Crystal & Method & Bulk modulus [GPa] \\
\hline
KTP-type RbSnO(AsO$_{4}$) & r2SCAN & 76 \\